| Crystal | Space group | Method | Remark | top zone-centre optical mode [cm^-1] |
|---|---|---|---|---|
| tetragonal Ba$_2$CoNaN | P4/mmm | HSE06 | without LO-TO splitting | 660 |